When rhombohedral NiCrF6 (space group No. 148) (-3% biaxial strain in the (0001) plane) is calculated with LDA (remark: doubtful: the run may have ended in a false, metastable or unconverged electronic or spin state), the maximum spin magnetic moment on a single atom is 0.000 Bohr magnetons.
When orthorhombic NiLi4N2 (space group No. 71) is calculated with r2SCAN (remark: not the ground state; doubtful: two programs disagree under PBEsol), the maximum spin magnetic moment on a single atom is 1.175 Bohr magnetons.
When TiRhCoPb (space group R3m) is calculated with PBEsol, the maximum spin magnetic moment on a single atom is 1.208 Bohr magnetons.
When monoclinic Fe2P2O7 (space group No. 12) (+0.5% uniaxial strain along [010]) is calculated with HSE06, the maximum spin magnetic moment on a single atom is 3.727 Bohr magnetons, the total energy per atom referenced to zero strain is 0.061 meV per atom and the uniaxial normal stress (compression negative) is 0.620 GPa.